First-principles data

[rev-vdW-DF2] decomposition of SiH₄* to SiH₃* + H* over silicon-terminated tetragonal MoSi₂(112) with preadsorbed chlorine (8.1 atoms/nm²), 1.24 nm² surface supercell (remark: the layer has a lower arrangement that the search missed; the surface itself rearranges; the layer rearranges into a higher form than its reference, and a lower one may exist; may include a further rebuilding of the surface; a lower path, on which other bonds change too, may exist): Si-H distance in the transition state (breaking bond) = 1.67 Å, magnitude of the transition state's imaginary frequency (rigid slab) = 117 cm-1, net Bader charge on the adsorbate in the transition state = 0.00 e, zero-point correction to the forward barrier = -0.02 eV
[rev-vdW-DF2] the reaction SiH3N(CH3)2* → SiH2N(CH3)2* + H* on Si-terminated C54-TiSi2(111) precovered with 1.7 C6H6 per nm², 1.82 nm² cell: Si-H distance in the transition state (breaking bond) = 2.24 Å, magnitude of the transition state's imaginary frequency (rigid slab) = 338 cm-1, net Bader charge on the adsorbate in the transition state = -0.94 e, zero-point correction to the forward barrier = -0.04 eV